First-principles data

We ran r²SCAN+rVV10 on the (11-1) surface of AuGeSiP3 (Cc) and found that its surface energy is 0.77 J/m².
When the (011̄1) face of CuTe₂ (P3̄m1, trigonal) is calculated with r²SCAN+rVV10, the surface energy is 0.38 J/m².